DFT results

Crystal	Space group	Theory	Result
Rb3KBr4	Pm-3m	r²SCAN+rVV10	DOS effective mass m$_{d}$* of the conduction band 0.38 m0; CB effective density of states at 300 K 5.9e+18 cm⁻³; energy separation to the next conduction band 1.08 eV; hole eff. mass 3.0 m0; valence-band density-of-states effective mass 6.5 m0; valence band effective density of states N$_{v}$ at 300 K 4.2e+20 cm⁻³
Y3ScC2S2	P3m1	r²SCAN	DOS effective mass m$_{d}$* of the conduction band 0.92 m0; CB effective density of states at 300 K 2.2e+19 cm⁻³; energy separation to the next conduction band 0.48 eV; hole eff. mass 0.52 m0; valence-band density-of-states effective mass 0.79 m0; valence band effective density of states N$_{v}$ at 300 K 1.7e+19 cm⁻³
EuRhF$_{6}$	Fm$\bar{3}$m	r²SCAN	DOS effective mass m$_{d}$* of the conduction band 20 m0; CB effective density of states at 300 K 2.3e+21 cm⁻³; separation between the lowest conduction band and the next one of the same spin 2.31 eV; separation between E$_{c}$↑ and E$_{c}$↓ 2.40 eV; hole eff. mass 13 m0; valence-band density-of-states effective mass 24 m0
AuBr$_{2}$	P$\bar{1}$	r²SCAN+rVV10	DOS effective mass m$_{d}$* of the conduction band 2.1 m0; CB effective density of states at 300 K 7.9e+19 cm⁻³; energy separation to the next conduction band 0.03 eV; hole eff. mass 2.1 m0; valence-band density-of-states effective mass 3.2 m0; valence band effective density of states N$_{v}$ at 300 K 1.4e+20 cm⁻³
delafossite AgRhO$_{2}$	R$\bar{3}$m	r²SCAN	DOS effective mass m$_{d}$* of the conduction band 1.6 m0; CB effective density of states at 300 K 5.3e+19 cm⁻³; energy separation to the next conduction band 2.10 eV; hole eff. mass 2.1 m0; valence-band density-of-states effective mass 8.5 m0; valence band effective density of states N$_{v}$ at 300 K 6.2e+20 cm⁻³
KTl$_{2}$CdCl$_{5}$	Immm	r²SCAN+rVV10	DOS effective mass m$_{d}$* of the conduction band 0.39 m0; CB effective density of states at 300 K 6.1e+18 cm⁻³; energy separation to the next conduction band 0.69 eV; hole eff. mass 0.83 m0; valence-band density-of-states effective mass 2.2 m0; valence band effective density of states N$_{v}$ at 300 K 7.9e+19 cm⁻³
TlCoScF$_{6}$	C2/m	r²SCAN+U	DOS effective mass m$_{d}$* of the conduction band 2.6 m0; CB effective density of states at 300 K 1.1e+20 cm⁻³; separation between the lowest conduction band and the next one of the same spin 0.74 eV; hole eff. mass 13 m0; valence-band density-of-states effective mass 15 m0; valence band effective density of states N$_{v}$ at 300 K 1.5e+21 cm⁻³
BaAg2RuF8	P2/m, #10	r²SCAN	DOS effective mass m$_{d}$* of the conduction band 20 m0; CB effective density of states at 300 K 2.2e+21 cm⁻³; separation between the lowest conduction band and the next one of the same spin 0.05 eV; hole eff. mass 46 m0; valence-band density-of-states effective mass 18 m0; valence band effective density of states N$_{v}$ at 300 K 1.9e+21 cm⁻³
Rb4La3USe8	R-3m, #166	r²SCAN+rVV10	DOS effective mass m$_{d}$* of the conduction band 1.0 m0; CB effective density of states at 300 K 2.5e+19 cm⁻³; separation between the lowest conduction band and the next one of the same spin 0.01 eV; valence-band density-of-states effective mass 20 m0; valence band effective density of states N$_{v}$ at 300 K 2.3e+21 cm⁻³; VB1–VB2 splitting in the spin channel of the VBM 0.00 eV
CdSc$_{2}$S$_{4}$ thiospinel	-	r²SCAN	DOS effective mass m$_{d}$* of the conduction band 0.31 m0; CB effective density of states at 300 K 4.4e+18 cm⁻³; energy separation to the next conduction band 0.63 eV; hole eff. mass 0.89 m0; valence-band density-of-states effective mass 2.3 m0; valence band effective density of states N$_{v}$ at 300 K 8.7e+19 cm⁻³
ThIrSb	F$\bar{4}$3m	r²SCAN+rVV10	DOS effective mass m$_{d}$* of the conduction band 0.071 m0; CB effective density of states at 300 K 4.8e+17 cm⁻³; energy separation to the next conduction band 0.89 eV; hole eff. mass 0.70 m0; valence-band density-of-states effective mass 3.1 m0; valence band effective density of states N$_{v}$ at 300 K 1.4e+20 cm⁻³
CsW3Cl9	P-3	r²SCAN+U+rVV10	DOS effective mass m$_{d}$* of the conduction band 13 m0; CB effective density of states at 300 K 1.2e+21 cm⁻³; separation between the lowest conduction band and the next one of the same spin 0.22 eV; separation between E$_{c}$↑ and E$_{c}$↓ 0.00 eV; hole eff. mass 4.2 m0; valence-band density-of-states effective mass 2.9 m0
Bi$_{2}$Sn$_{3}$S$_{8}$	C2/m	r²SCAN+rVV10	DOS effective mass m$_{d}$* of the conduction band 1.1 m0; CB effective density of states at 300 K 2.8e+19 cm⁻³; energy separation to the next conduction band 0.41 eV; hole eff. mass 0.59 m0; valence-band density-of-states effective mass 1.0 m0; valence band effective density of states N$_{v}$ at 300 K 2.6e+19 cm⁻³
C$_{8}$H$_{8}$BrNO	P$\bar{1}$	r²SCAN+rVV10	DOS effective mass m$_{d}$* of the conduction band 8.5 m0; CB effective density of states at 300 K 6.2e+20 cm⁻³; energy separation to the next conduction band 0.00 eV; hole eff. mass 24 m0; valence-band density-of-states effective mass 12 m0; valence band effective density of states N$_{v}$ at 300 K 1e+21 cm⁻³
Rb2AgBr3	Pnma	r²SCAN+rVV10	DOS effective mass m$_{d}$* of the conduction band 0.37 m0; CB effective density of states at 300 K 5.7e+18 cm⁻³; energy separation to the next conduction band 0.36 eV; hole eff. mass 8.3 m0; valence-band density-of-states effective mass 9.0 m0; valence band effective density of states N$_{v}$ at 300 K 6.8e+20 cm⁻³
K$_{3}$CeBr$_{7}$	Cm	r²SCAN+rVV10	DOS effective mass m$_{d}$* of the conduction band 31 m0; CB effective density of states at 300 K 4.2e+21 cm⁻³; energy separation to the next conduction band 0.04 eV; hole eff. mass 2.2 m0; valence-band density-of-states effective mass 4.6 m0; valence band effective density of states N$_{v}$ at 300 K 2.5e+20 cm⁻³
Rb$_{3}$Nb$_{2}$Br$_{9}$	P6$_{3}$/mmc	r²SCAN+rVV10	DOS effective mass m$_{d}$* of the conduction band 9.0 m0; CB effective density of states at 300 K 6.8e+20 cm⁻³; separation between the lowest conduction band and the next one of the same spin 0.00 eV; hole eff. mass 3.2 m0; valence-band density-of-states effective mass 4.7 m0; valence band effective density of states N$_{v}$ at 300 K 2.6e+20 cm⁻³
Ba$_{4}$NiTa$_{10}$O$_{30}$	C2	r²SCAN+U	DOS effective mass m$_{d}$* of the conduction band 1.7 m0; CB effective density of states at 300 K 5.6e+19 cm⁻³; separation between the lowest conduction band and the next one of the same spin 0.07 eV; separation between E$_{c}$↑ and E$_{c}$↓ 0.01 eV; hole eff. mass 2.2 m0; valence-band density-of-states effective mass 1.6 m0
LiSrIBr$_{2}$	P2$_{1}$/m	r²SCAN+rVV10	DOS effective mass m$_{d}$* of the conduction band 0.49 m0; CB effective density of states at 300 K 8.6e+18 cm⁻³; energy separation to the next conduction band 0.18 eV; hole eff. mass 8.9 m0; valence-band density-of-states effective mass 13 m0; valence band effective density of states N$_{v}$ at 300 K 1.2e+21 cm⁻³
Na2GaTiCl6	P1	r²SCAN+U+rVV10	DOS effective mass m$_{d}$* of the conduction band 3.4 m0; CB effective density of states at 300 K 1.5e+20 cm⁻³; separation between the lowest conduction band and the next one of the same spin 0.03 eV; separation between E$_{c}$↑ and E$_{c}$↓ 0.62 eV; hole eff. mass 2.3 m0; valence-band density-of-states effective mass 1.6 m0
Ba2TmO3F	P4/nmm	r²SCAN	DOS effective mass m$_{d}$* of the conduction band 0.80 m0; CB effective density of states at 300 K 1.8e+19 cm⁻³; energy separation to the next conduction band 0.44 eV; hole eff. mass 1.5 m0; valence-band density-of-states effective mass 4.1 m0; valence band effective density of states N$_{v}$ at 300 K 2.1e+20 cm⁻³
C$_{9}$H$_{14}$CdN$_{3}$NaO$_{10}$	P$\bar{1}$	r²SCAN+rVV10	DOS effective mass m$_{d}$* of the conduction band 9.9 m0; CB effective density of states at 300 K 7.8e+20 cm⁻³; energy separation to the next conduction band 0.01 eV; hole eff. mass 19 m0; valence-band density-of-states effective mass 13 m0; valence band effective density of states N$_{v}$ at 300 K 1.2e+21 cm⁻³
Rb$_{2}$SiTeSe$_{2}$	C2/m	r²SCAN+rVV10	DOS effective mass m$_{d}$* of the conduction band 0.92 m0; CB effective density of states at 300 K 2.2e+19 cm⁻³; energy separation to the next conduction band 0.84 eV; hole eff. mass 1.2 m0; valence-band density-of-states effective mass 1.2 m0; valence band effective density of states N$_{v}$ at 300 K 3.2e+19 cm⁻³
FeO(SO$_{4}$)	C2/c	r²SCAN+U	DOS effective mass m$_{d}$* of the conduction band 6.3 m0; CB effective density of states at 300 K 4e+20 cm⁻³; separation between the lowest conduction band and the next one of the same spin 0.52 eV; hole eff. mass 10 m0; valence-band density-of-states effective mass 9.8 m0; valence band effective density of states N$_{v}$ at 300 K 7.7e+20 cm⁻³